DFT results

formula & space group & method & result \\
\hline
AgYSr2 & No. 99 & r2SCAN & mean Bader basin volume V_Bader of Sr 35.0 Å3; mean Bader basin volume V_Bader of Y 36.6 Å3; mean Bader basin volume V_Bader of Ag 42.9 Å3 \\
Sn2Pd6Sc & No. 12 & r2SCAN & mean Bader basin volume V_Bader of Sc 10.1 Å3; mean Bader basin volume V_Bader of Pd 17.5 Å3; mean Bader basin volume V_Bader of Sn 17.1 Å3 \\
SrSiN2 & No. 122 & r2SCAN & mean Bader basin volume V_Bader of Sr 16.3 Å3; mean Bader basin volume V_Bader of Si 3.4 Å3; mean Bader basin volume V_Bader of N 16.4 Å3 \\
GaTi2Zr & No. 10 & r2SCAN & mean Bader basin volume V_Bader of Zr 17.8 Å3; mean Bader basin volume V_Bader of Ti 15.8 Å3; mean Bader basin volume V_Bader of Ga 22.7 Å3 \\
Zn2CuSc2 & No. 12 & r2SCAN & mean Bader basin volume V_Bader of Sc 12.4 Å3; mean Bader basin volume V_Bader of Cu 19.6 Å3; mean Bader basin volume V_Bader of Zn 21.6 Å3 \\
Au4Pd2Hf & No. 12 & r2SCAN & mean Bader basin volume V_Bader of Hf 12.3 Å3; mean Bader basin volume V_Bader of Pd 16.4 Å3; mean Bader basin volume V_Bader of Au 18.4 Å3 \\
AgPt2Mg6 & No. 164 & r2SCAN & mean Bader basin volume V_Bader of Mg 6.6 Å3; mean Bader basin volume V_Bader of Pt 45.8 Å3; mean Bader basin volume V_Bader of Ag 26.9 Å3 \\
Zn3Ag4MgSr2 & No. 115 & r2SCAN & mean Bader basin volume V_Bader of Sr 20.3 Å3; mean Bader basin volume V_Bader of Mg 8.7 Å3; mean Bader basin volume V_Bader of Ag 28.2 Å3; mean Bader basin volume V_Bader of Zn 20.5 Å3 \\
Ir5W4V & No. 123 & r2SCAN & mean Bader basin volume V_Bader of V 9.2 Å3; mean Bader basin volume V_Bader of W 13.1 Å3; mean Bader basin volume V_Bader of Ir 17.0 Å3 \\
Sn2Bi2Se5 & No. 164 & r2SCAN+rVV10 & mean Bader basin volume V_Bader of Bi 24.7 Å3; mean Bader basin volume V_Bader of Sn 23.2 Å3; mean Bader basin volume V_Bader of Se 31.4 Å3 \\
Ag11La3 & No. 71 & r2SCAN & mean Bader basin volume V_Bader of La 23.6 Å3; mean Bader basin volume V_Bader of Ag 21.7 Å3 \\
AlInMnS4 & No. 74 & r2SCAN & mean Bader basin volume V_Bader of Mn 11.2 Å3; mean Bader basin volume V_Bader of In 14.6 Å3; mean Bader basin volume V_Bader of Al 5.8 Å3; mean Bader basin volume V_Bader of S 27.7 Å3 \\